Simulation summary

Calculations on gaseous NiI (name: nickel monoiodide) with binary-encounter-Bethe (BEB) theory on Hartree-Fock orbitals with an ωB97M-V threshold (remark: not checked against measurements; its ionization threshold is unsure) yield an electron impact energy at maximum σ_ion of 62 eV.